Simulation summary

When a (111) rs-MgO/rs-CaO SL (layers alternately 2 and 2 cation planes thick, unstressed cell, SG R-3m) is calculated with r2SCAN+rVV10 (remark: not checked against measurements), the fraction of O character at the top of the valence band is 0.98, the Ca character of the CBM is 0.91 and the O character of the CBM is 0.08.

We ran r2SCAN+rVV10 on the 8-formula-unit perovskite BaZrO3 cell containing 1 In and 1 Nb in place of Zr atoms (lowest-energy configuration in the search, zero-stress geometry, symmetry P-1) (remark: not checked against measurements; its symmetry isn't settled) and found that its fraction of O character at the top of the valence band is 0.87, its fraction of In character at the top of the valence band is 0.10, its Nb character of the CBM is 0.52, its Zr character of the CBM is 0.37 and its O character of the CBM is 0.09.